{"compound": "FeAsSe", "space_group": "P21/c", "system": "(010) surface, 5.8 Å film", "method": "HISS", "electron affinity [eV]": 4.28}
{"compound": "(100)-oriented monoclinic ordered Sr0.2Ca0.8S surface", "space_group": "C2/m", "system": "17.5-Å-thick slab", "method": "LDA", "electron affinity [eV]": 3.28}